the fourth transition state in the aqueous cleavage of the In-O bond of In(OH)2(H2O)-OSi(OH)3 (a cluster model of a silicate of In) by HF2⁻, 3 further explicit waters, etchant at 1 mol/L, a path on which the metal first binds the new group; at this point: In-O breaks by ωB97M-V/SMD//B3LYP-D4 → In-O Wiberg bond order (bond to the leaving group) 0.06, intrinsic atomic orbital charge on the central In 1.60 e, intrinsic atomic orbital charge on the leaving O -0.90 e
the intermediate in the aqueous cleavage of the In-O bond of InCl2(H2O)-OIn(OH)2(H2O) (a cluster model of In2O3) by H3PO4, 3 further explicit waters, etchant at 1 mol/L, a path on which the metal first binds the new group; at this point: with the bond whole and a new group other than water on the metal by ωB97M-V/SMD//B3LYP-D4 → In-O Wiberg bond order (bond to the leaving group) 0.34, intrinsic atomic orbital charge on the central In 1.31 e, intrinsic atomic orbital charge on the leaving O -0.90 e